DFT results

When the (11-20) facet of Rb2NaAs in No. 194 (10.8 Å film) is calculated with DFT (PBEsol), the valence band maximum below the vacuum level is 2.63 eV. We ran DFT (r2SCAN) on the (11-20) surface of Ga2BP3 in P3m1 (7.3 Å film) and found that its valence band maximum below the vacuum level is 5.60 eV. When the (100) facet of Ruddlesden-Popper Rb3Cd2Cl7 (7.8 Å film) is calculated with HISS+SOC, the valence band maximum below the vacuum level is 7.30 eV. We ran PBEsol+D3(BJ) on a (10-10) film of NaSrBi (about 7 Å thick (on the ordered crystal's own axes), with Ba for the outermost Sr) and found that its valence band maximum below the vacuum level is 2.82 eV. We ran DFT (r2SCAN) on the (010) surface of In3Ga2AsSb4 in Cm (8.9 Å film) and found that its valence band maximum below the vacuum level is 4.85 eV. We ran optB88-vdW on the (11-20) surface of Pb4SnSeTe4 in R-3m (9.0 Å film) and found that its valence band maximum below the vacuum level is 4.70 eV. We ran DFT (r2SCAN) on the (10-10) surface of Ga2AlSb3 in P63mc (11.2 Å film) and found that its valence band maximum below the vacuum level is 4.80 eV. We ran HSE06+D3(BJ) on the (001) surface of CuP2 in P21/c (13.7 Å film) and found that its valence band maximum below the vacuum level is 5.62 eV.